{"compound": "diamond cubic Si", "space_group": "Fd3̄m, No. 227", "system": "interstitial O paired with interstitial C, Cs-symmetric defect, net charge +1", "method": "HSE06 at r²SCAN's lattice", "average distance between the defect C and its 3 neighbouring Si atoms in a supercell of 64 lattice sites sampled at a single k-point [Å]": 1.803, "average distance between the defect O and its 2 neighbouring Si atoms in a supercell of 64 lattice sites sampled at a single k-point [Å]": 1.762}